Calculated properties

compound  symmetry  system  functional  remark  result
half-Heusler ZrIrAs  -  -  rev-vdW-DF2  doubtful: it includes the strain energy of another functional's geometry  formation enthalpy -0.9 eV atom⁻¹
H$_{4}$MnAs$_{3}$NS$_{6}$  R3  -  DFT-r2SCAN  -  largest local spin magnetic moment μ$_{spin}$ 4.441 Bohr magnetons
Si$_{4}$GeSn$_{3}$  Cmm2  neutral point defect $\mathrm{V_{Sn}}$ (next to 2 Si and 2 Sn), calculated in a cell of 32 atoms  r2SCAN+SOC  -  density of states N(E) averaged over approximately E$_{F}$ ± 0.4 eV 0.204 states/eV per atom
MgLaNi2As2  P-3m1  -  PBEsol+DMFT  -  highest long-lived on-site d-electron moment in the paramagnetic (PM) phase 0.079 Bohr magnetons; highest instantaneous on-site magnetic moment of the d electrons 0.940 Bohr magnetons; quasi-particle mass in units of the bare band mass 1.255
Ag6ZnGa  P4/mmm  Cd substituting for Ga, 1 in 4  DFT-HSE06  -  substitution energy E$_{sub}$ -0.2 eV
TaRh$_{2}$Ni  I4/mmm  neutral point defect $\mathrm{V_{Ta}}$, 32-atom simulation cell, with respect to the elemental phases  DFT-PBEsol  -  formation enthalpy 4.2 eV
Nb$_{4}$Pt  C2/m  (100) facet, slab thickness = 6.6 Å  DFT-r2SCAN  -  nearest-neighbor distance averaged over all atoms 2.710 Å; z$_{max}$ − z$_{min}$ of the slab's atomic positions 5.297 Å; separation of the closest pair of atoms 2.666 Å
LaAgOSe  P4/nmm  (100) facet, slab thickness = 6.1 Å  MACE-MPA-0 (machine-learned potential)  -  surface energy per unit area 0.8 J m⁻²
WMo$_{4}$Rh$_{5}$  P4/mmm  point defect $\mathrm{Pd_{Rh}}$ (site 3 of 3), 20% Pd substitution  r2SCAN+D3(BJ)+SOC  -  density of states N(E) averaged over approximately E$_{F}$ ± 0.4 eV 0.641 states/eV per atom
Pd$_{2}$NiAu  P4/mmm  (110) facet, slab thickness = 5.9 Å  HSE12  doubtful: the cells may be in different spin or electronic states, so their differences needn't come from the stated change  electron work function 4.6 eV
Mn2GeS4  Fd-3m  neutral Ge-on-Mn antisite, 28-atom cell  DFT (LDA)  -  density of states N(E) averaged over approximately E$_{F}$ ± 0.4 eV 0.519 states/eV per atom; DOS spin polarization near E$_{F}$ 22.90 %
MgRh$_{3}$In$_{2}$  P$\bar{3}$m1  (10$\bar{1}$0) facet, slab thickness = 15.5 Å  DFT-r2SCAN  -  surface energy per unit area 1.9 J m⁻²
Fe$_{2}$Ni$_{3}$Cu  P4/mmm  -  DFT-HSE06  doubtful: it includes the strain energy of another functional's geometry  formation enthalpy -0.1 eV atom⁻¹
Ti$_{4}$TaW$_{13}$  Cm  intermediate defect pair  CHGNet 0.3.0 (machine-learned potential)  doubtful: the cells may differ in a second way, such as a distortion that only some of them made, so their differences needn't come from the stated change  pair interaction energy E$_{int}$ (negative values indicate attraction) 0.111 eV
Gd$_{2}$Pd$_{4}$SiGe$_{3}$  Amm2  -  DFT-PBEsol  -  average bond length from Ge to its 5 closest atoms 2.479 Å
Sb5Se5S2  C2/m  (100) surface, 19.7 Å film  DFT (LDA)  -  density of states N(E) averaged over approximately E$_{F}$ ± 0.2 eV 0.316 states/eV per atom